DFT results

We ran LDA on the (100) surface of SrMgPdSi2 (I-4m2) (8.5 Å film) (remark: doubtful) and found that its D(E) averaged from about 0.2 eV below to about 0.2 eV above E_F is 0.410 states/eV per atom.
We ran r2SCAN+rVV10 on the (112̄0) face of NbTiZr₂N₄ (P6̄m2, hexagonal) (6.1 Å film) and found that its calculated band gap E_g is 0.00 eV.